orthorhombic RbTh2Se6 (space group #71); r2SCAN+rVV10; flat-surface solar absorptance: 64 %; plasmonic quality factor −ε1/ε2 at 633 nm: 0.00; R at 633 nm: 33 %; daylight transmittance at a film thickness of 200 nm: 16 %; polarised reflectance contrast ΔR at 633 nm: 37 points
tetragonal Sr4In2N (space group #141); r2SCAN+rVV10; flat-surface solar absorptance: 54 %; plasmonic quality factor −ε1/ε2 at 633 nm: 0.00; R at 633 nm: 49 %; daylight transmittance at a film thickness of 10 nm: 31 %; polarised reflectance contrast ΔR at 633 nm: 3 points; second-highest principal plasma energy divided by the highest: 1
hexagonal PdBi (space group #194); r2SCAN; flat-surface solar absorptance: 26 %; plasmonic quality factor −ε1/ε2 at 800 nm: 1.18; R at 800 nm: 80 %; daylight transmittance at a film thickness of 10 nm: 29 %
rhombohedral Mg2Pd2Sn (space group #166); r2SCAN; flat-surface solar absorptance: 38 %; plasmonic quality factor −ε1/ε2 at 633 nm: 0.10; R at 633 nm: 46 %; daylight transmittance at a film thickness of 10 nm: 41 %; polarised reflectance contrast ΔR at 633 nm: 20 points; second-highest principal plasma energy divided by the highest: 1